a-HfO2 slab with 6.7 surface OH per nm², reaction O-H* + HfCp(NMe2)3 → O-Hf(C5H5)(NMe2)2* + HNMe2 (HfCp(NMe2)3 = (cyclopentadienyl)tris(dimethylamido)hafnium) at a full inhibitor layer of acetylacetone (enol) (bound by Hacac + OH* → C5H7O2* + H2O; 3.3 per nm²), surface cell area 1.19 nm² by rev-vdW-DF2//r²SCAN+rVV10 (remark: not checked against measurements; a higher saddle may lie on the way; a surface atom is drawn up, over an unknown barrier; an unconfirmed saddle; one patch of a glass that a learned potential made) => TS energy relative to separated reactants 1.60 eV, reaction barrier from the adsorbed state 2.21 eV, increase in TS energy caused by the inhibitor, relative to the uninhibited surface, each at its best site 3.00 eV
pristine Ru(0001), reaction [C5H7O2]* + Ru(dmbd)(CO)3 → [C5H7O2]Ru(dmbd)(CO)2* + CO (Ru(dmbd)(CO)3 = tricarbonyl(2,3-dimethylbutadiene)ruthenium) at a full inhibitor layer of acetylacetone (enol) (bound by Hacac → C5H7O2* + ½ H2; 2.5 per nm²), less one molecule per cell,, surface cell area 1.57 nm² by optB88-vdW//r²SCAN+rVV10 (remark: not checked against measurements; from a constrained structure, not a true saddle; the products lie above the transition state; the top may be a constrained point on the way into the layer) => TS energy relative to separated reactants -0.43 eV
pristine Mo(110), reaction Ru(EtCp)2 → Ru(EtCp)* + EtCp* (Ru(EtCp)2 = bis(ethylcyclopentadienyl)ruthenium) at a full inhibitor layer of butanal (bound by butanal → C4H7O* + ½ H2; 5.9 per nm²), less one molecule per cell,, surface cell area 1.54 nm² by rev-vdW-DF2//r²SCAN+rVV10 (remark: not checked against measurements; from a constrained structure, not a true saddle; the inhibitors move aside, over an unknown barrier) => TS energy relative to separated reactants 6.59 eV, reaction barrier from the adsorbed state 7.20 eV, increase in TS energy caused by the inhibitor, relative to the uninhibited surface, each at its best site 8.76 eV
porous carbon-doped oxide (SiCOH) with a methyl-to-silicon ratio of 2:3 (Si27C18O45H54 supercell), reaction Si-CH3 + NH3 → Si-NH2 + CH4 of one molecule with one Si-CH3 bond, lowest of all such bonds tested by r²SCAN+rVV10 (remark: barely checked against measurements; the glass is a bond-switching model; probably about 0.2 eV too low, to judge by coupled cluster on molecules) => E(TS) − E(free molecule) − E(empty glass) 1.93 eV
pristine W(110), reaction [C2H5O]* + Mo(CO)6 → [C2H5O]Mo(CO)5* + CO at a full inhibitor layer of ethanol (bound by EtOH → C2H5O* + ½ H2; 6.7 per nm²), less one molecule per cell,, surface cell area 1.48 nm² by optB88-vdW//r²SCAN+rVV10 (remark: not checked against measurements; from a constrained structure, not a true saddle; the reference layer relaxed to a lower form) => TS energy relative to separated reactants 3.73 eV, reaction barrier from the adsorbed state 4.14 eV
amorphous Si3N4 with 4.3 NH2 and 4.3 NH per nm², reaction N-[C4H8O]* + HfI4 → N-HfI3* + [C4H8O]I* at a full inhibitor layer of butanal (bound by butanal → C4H8O*; 0.9 per nm²), 1.16 nm² cell by HSE06-D3(BJ)//r²SCAN+rVV10 (remark: not checked against measurements; an unconfirmed saddle; its edge-sharing tetrahedra may be unusually reactive; one patch of a glass that a learned potential made; the slab has a lower form) => TS energy relative to separated reactants -1.09 eV, reaction barrier from the adsorbed state 1.26 eV
hydrogenated amorphous silicon carbonitride (SiCN:H) with 39% H (modelled as Si36N22C28H54), reaction Si-C + CH3OH → Si-OCH3 + H-C of one molecule with one Si-C bond, at one 1.89 Å bond picked as typical, with the attacked Si bonded to 3 N and 1 C, and the leaving C to 2 H and 2 Si at angles of 107°, 110° and 115° to the bond by PBE0-D3(BJ) on r²SCAN+rVV10 geometries (remark: barely checked against measurements; the glass is a bond-switching model; probably about 0.2 eV too low, to judge by coupled cluster on molecules) => E(TS) − E(free molecule) − E(empty glass) 2.66 eV, barrier height from the molecule's lowest-energy configuration adjacent to the bond 3.23 eV
pristine Cu(111), reaction RuO4 → RuO3* + O* at a full inhibitor layer of CF3COOH (bound by CF3COOH → C2O2F3* + ½ H2; 6.1 per nm²), less one molecule per cell,, surface cell area 1.48 nm² by rev-vdW-DF2//r²SCAN+rVV10 (remark: not checked against measurements; its electronic state is in doubt; the inhibitors move aside, over an unknown barrier) => TS energy relative to separated reactants -1.42 eV, reaction barrier from the adsorbed state 0.98 eV, increase in TS energy caused by the inhibitor, relative to the uninhibited surface, each at its best site 0.38 eV
a-SiO2 slab with 4.1 surface OH per nm², reaction [C2H3O2]* + AlMe3 → Me* + [C2H3O2]AlMe2 (AlMe3 = trimethylaluminium) at a full inhibitor layer of acetic acid (bound by AcOH + OH* → C2H3O2* + H2O; 3.4 per nm²), less one molecule per cell,, surface cell area 1.45 nm² by r²SCAN+rVV10 (remark: not checked against measurements; from a constrained structure, not a true saddle; one patch of a glass that a learned potential made; the slab has a lower form) => TS energy relative to separated reactants -0.02 eV, reaction barrier from the adsorbed state 1.12 eV
clean TiN(100) surface, reaction [C2H5O]* + HfCl4 → Cl* + [C2H5O]HfCl3 at a full inhibitor layer of ethanol (bound by EtOH → C2H5O* + ½ H2; 6.7 per nm²), less one molecule per cell,, surface cell area 1.78 nm² by rev-vdW-DF2//r²SCAN+rVV10 (remark: not checked against measurements; from a constrained structure, not a true saddle; the constraint may raise the top; the products lie above the transition state) => TS energy relative to separated reactants 0.03 eV
Cu2O(100) with 5.6 bridging OH per nm² (a model of copper's native oxide), reaction O-H* + MoO2Br2 → O-MoOBr2(OH)*, 1.43 nm² cell by r²SCAN+rVV10 (remark: this method missed its lab check on barriers) => TS energy relative to separated reactants -0.32 eV
a-Al2O3 slab with 7.2 surface OH per nm², reaction [C2F3O2]* + Mo(CO)6 → [C2F3O2]Mo(CO)5* + CO at a full inhibitor layer of CF3COOH (bound by CF3COOH + OH* → C2O2F3* + H2O; 3.6 per nm²), surface cell area 1.11 nm² by ωB97M-V//r²SCAN+rVV10 (remark: not checked against measurements; an unconfirmed saddle; one patch of a glass that a learned potential made; the slab has a lower form) => TS energy relative to separated reactants 0.81 eV, reaction barrier from the adsorbed state 1.46 eV
hydroxylated ZrO2 (monoclinic) (-111), 4.5 bridging OH/nm^2, reaction O-Zr(C5H5)(NMe2)2* + O3 → O-Zr(NMe2)2(C5H5O3)* (oxidant's insertion; following O-H* + ZrCp(NMe2)3 → O-Zr(C5H5)(NMe2)2* + HNMe2; the grafted Zr is bonded to two O of the surface), 1.33 nm² supercell by RPBE//r²SCAN+rVV10 (remark: not checked against measurements; a higher saddle may lie on the way; one determinant describes ozone poorly) => transition state energy with respect to the isolated reactants 0.43 eV, activation energy for the back reaction 0.81 eV
pristine Pt(111), reaction MoCl5 → MoCl5* (between the inhibitors) at a full inhibitor layer of trimethoxy(propyl)silane (bound by Si(nPr)(OMe)3 → SiC6H15O3* + ½ H2; 1.8 per nm²), surface cell area 1.67 nm² by optB88-vdW//r²SCAN+rVV10 (remark: not checked against measurements; the inhibitors move aside, over an unknown barrier; the top may be a constrained point on the way into the layer) => TS energy relative to separated reactants -0.90 eV
amorphous InGaZnO4 with 6.9 OH per nm², reaction [C6H6N]* + MoO2Cl2 → Cl* + [C6H6N]MoO2Cl at a full inhibitor layer of aniline (bound by aniline + OH* → C6H6N* + H2O; 4.3 per nm²), 1.16 nm² cell by rev-vdW-DF2//r²SCAN+rVV10 (remark: not checked against measurements; from a constrained structure, not a true saddle; one patch of a glass that a learned potential made; the slab has a lower form) => TS energy relative to separated reactants 0.29 eV, reaction barrier from the adsorbed state 0.79 eV
organosilicate glass (SiCOH) with 25% of its bridges as Si-CH2-Si (Si32C16O48H32 model), reaction Si-C + HF → Si-F + H-C of one molecule with one Si-C bond, lowest of all such bonds tested by r²SCAN on r²SCAN+rVV10 geometries (remark: barely checked against measurements; the glass is a bond-switching model; probably about 0.2 eV too low, to judge by coupled cluster on molecules) => E(TS) − E(free molecule) − E(empty glass) 1.19 eV
BPSG (Si28B6P4O75 model, Si:B:P = 14:3:2), reaction P=O + H2O → P(OH)-OH of one molecule with one P=O bond, at an individual P=O group chosen for a low-lying transition state, bond distance 1.45 Å, target P bearing 4 O, the group's O linked to 1 P by rev-vdW-DF2 on r²SCAN+rVV10 geometries (remark: barely checked against measurements; the glass is a bond-switching model; other bonds change too; probably about 0.2 eV too low, to judge by coupled cluster on molecules; the highest of 2 saddles; a higher saddle may lie on the way) => E(TS) − E(free molecule) − E(empty glass) 0.60 eV
Si2N2O glass, reaction Si-N + H2O → Si-OH + H-N of one molecule with one Si-N bond, for one representative 1.75 Å Si–N bond, attacked Si coordinated by 4 N, leaving N by 3 Si, at 109° and 121° to the breaking bond by PBE0-D3(BJ) on r²SCAN+rVV10 geometries (remark: barely checked against measurements; a learned potential made the glass; probably about 0.2 eV too low, to judge by coupled cluster on molecules; the attacked bond doesn't fully break) => E(TS) − E(free molecule) − E(empty glass) 2.04 eV, barrier height from the molecule's lowest-energy configuration adjacent to the bond 2.33 eV